[HSE06 hybrid DFT] La2Pd4CuGa3 in P-4m2, neutral Ga-on-Pd antisite (site 2 of 3), 30-atom cell, from the pure elements (remark: doubtful: it includes the strain energy of another functional's geometry): defect formation enthalpy ΔHf = 0.66 eV
[PET-OMAD-S (machine-learned potential)] Sn₂CdI₆ in C2/m, neutral native I interstitial, 27-atom supercell, elemental reference states (remark: doubtful: it includes the strain energy of another functional's geometry): defect formation enthalpy ΔHf = 0.60 eV